Simulation summary

r²SCAN+SOC predicts that K3Rh3Se5Te (space group #8) (remark: doubtful: it includes the strain energy of another functional's geometry) has an energy of mixing ΔE_mix (reference states: KRhSe2 and KRhTe2, both in space group R-3m) of 12.04 meV/atom.